crystal; space group; theory; maximum absolute local magnetic moment on Pd (atomic-sphere integration) [μ_B]; maximum absolute local magnetic moment on F (atomic-sphere integration) [μ_B]
RbPdH2F8; P-1, No. 2; DFT-HSE06; 0.42; 0.16